DFT results

orthorhombic TlCO₂H [Pnna], (0 0 1) face, 5.8 Å thick film | WC | CBM depth below vacuum 3.4 eV
tetragonal Y₂Rh₂Au [P4/mbm] | WC | DOS within ~0.2 eV of E_F 0.584 states/eV per atom
monoclinic KN₂O₂SF₅ [P2₁/m], Cl incorporated on the O sublattice (2-fold site), site fraction 1/8 | r2SCAN+rVV10 | cell spin magnetic moment 1 μB | highest spin moment of any atom 0.309 μB
trigonal HgGaTeI [P3m1], 2D slab, 2-layer-thick film | optB88-vdW | electron band mass 0.12 mₑ